NdGeSi (Imma) (-4.5% biaxial strain in the (001) plane, other dimensions held) was studied in PBE, where its maximum atom-resolved spin moment equals 3.040 Bohr magnetons and its average in-plane stress (tensile positive) equals -7.260 GPa.